According to r2SCAN+rVV10, Eu11Zn6Sb12 in C2/m has a mean energy of the filled antimony 5s states measured from the Fermi level of -9.64 eV, a Sb 5p electron count per atom (filled states) of 3.9 and a mean energy of the filled antimony 5p states measured from the Fermi level of -2.69 eV.

At the DFT-r2SCAN level, BaZn2Ti2O7 in Imm2 shows an electron effective mass of 3.80 m₀.

At the DFT-r2SCAN level, NdGeBO5 in P21/c shows a C44 of 70.1 GPa, a C55 of 69.0 GPa, a C66 of 73.2 GPa, a C15 of -13.5 GPa, a C25 of -2.0 GPa and a C35 of -14.3 GPa.

At the r2SCAN+U level, V4Si4O13 in P-1 shows a C24 of 11.7 GPa, a C25 of 2.2 GPa, a C26 of 16.2 GPa, a C34 of -10.1 GPa, a C35 of -5.7 GPa and a C36 of 0.2 GPa.

At the r2SCAN+rVV10 level, PaCe2Cs2S6 in C2/m shows an opposite-spin valence band edge below the VBM of 2.34 eV and an energy of the other spin channel's band edge above the conduction band minimum of 0.26 eV.

According to DFT-HSE06, SnMn2PbO8 in Cmmm has a calculated smallest valence-to-conduction band separation at the same k-point of 2.03 eV and a calculated energy gap including spin-orbit interaction of 1.84 eV.

According to r2SCAN+U, K4U3PuO12 in C2/m has a Bader partial charge averaged over K sites of 0.85 e, a Bader partial charge averaged over U sites of 2.89 e, a Bader partial charge averaged over Pu sites of 2.48 e and a Bader partial charge averaged over O sites of -1.22 e.

At the DFT-r2SCAN level, ZnNi5Sc4 in P4/mmm shows a calculated VBM–CBM gap of 0.0 eV.